Simulation summary

## pair of neutral Y and Cd atoms in vacuum, lowest electronic state found, relative to the separated-atom limit
scalar-relativistic PBE0 results
remark: not checked against measurements
interaction energy ΔE_int at 1.3 Å: 62.36 eV
interaction energy ΔE_int at 1.4 Å: 42.81 eV
interaction energy ΔE_int at 1.5 Å: 29.78 eV
interaction energy ΔE_int at 1.6 Å: 20.81 eV
interaction energy ΔE_int at 1.8 Å: 10.37 eV
interaction energy ΔE_int at 2 Å: 5.173 eV

## pair of neutral Pd and Xe atoms in vacuum, lowest electronic state found, relative to the separated-atom limit
scalar-relativistic CCSD(T) results
remark: not checked against measurements; less sure, as one determinant describes the pair poorly
interaction energy ΔE_int at 0.8 Å: 697.3 eV
interaction energy ΔE_int at 0.9 Å: 445.9 eV

## pair of neutral C and Cd atoms in vacuum, lowest electronic state found, relative to the separated-atom limit
scalar-relativistic Hartree-Fock results
remark: not checked against measurements
interaction energy ΔE_int at 0.45 Å: 824.4 eV
interaction energy ΔE_int at 0.5 Å: 619.0 eV
interaction energy ΔE_int at 0.6 Å: 348.4 eV
interaction energy ΔE_int at 0.7 Å: 198.9 eV
interaction energy ΔE_int at 0.8 Å: 118.1 eV
interaction energy ΔE_int at 0.9 Å: 73.34 eV

## an isolated pair of neutral Li and Y atoms, lowest electronic state found, relative to the separate atoms
scalar-relativistic r2SCAN results
remark: not checked against measurements
interaction energy ΔE_int at 0.8 Å: 72.89 eV
interaction energy ΔE_int at 0.9 Å: 48.83 eV
interaction energy ΔE_int at 1 Å: 32.80 eV
interaction energy ΔE_int at 1.1 Å: 21.98 eV
interaction energy ΔE_int at 1.2 Å: 14.72 eV
interaction energy ΔE_int at 1.3 Å: 9.909 eV

## an isolated pair of neutral He and Bi atoms, lowest electronic state found, relative to the separate atoms
scalar-relativistic ωB97M-V results
remark: not checked against measurements
interaction energy ΔE_int at 0.35 Å: 779.4 eV
interaction energy ΔE_int at 0.4 Å: 553.9 eV
interaction energy ΔE_int at 0.45 Å: 403.0 eV
interaction energy ΔE_int at 0.5 Å: 299.9 eV

## pair of neutral Cl and Mn atoms in vacuum, lowest electronic state found, relative to the separated-atom limit
scalar-relativistic r2SCAN results
remark: not checked against measurements
interaction energy ΔE_int at 1.1 Å: 41.69 eV
interaction energy ΔE_int at 1.2 Å: 26.42 eV
interaction energy ΔE_int at 1.3 Å: 16.04 eV
interaction energy ΔE_int at 1.4 Å: 9.049 eV
interaction energy ΔE_int at 1.5 Å: 4.346 eV
interaction energy ΔE_int at 1.6 Å: 1.237 eV

## pair of neutral Rh and Ta atoms in vacuum, lowest electronic state found, relative to the separated-atom limit
scalar-relativistic r2SCAN results
remark: not checked against measurements
interaction energy ΔE_int at 0.35 Å: 10879.9 eV
interaction energy ΔE_int at 0.4 Å: 7435.5 eV
interaction energy ΔE_int at 0.45 Å: 5163.5 eV
interaction energy ΔE_int at 0.5 Å: 3627.4 eV
interaction energy ΔE_int at 0.6 Å: 1928.9 eV
interaction energy ΔE_int at 0.7 Å: 1094.8 eV

## an isolated pair of neutral Cr and Ni atoms, lowest electronic state found, relative to the separate atoms
scalar-relativistic MP2 results
remark: not checked against measurements
interaction energy ΔE_int at 1.4 Å: 7.187 eV
interaction energy ΔE_int at 2 Å: -0.463 eV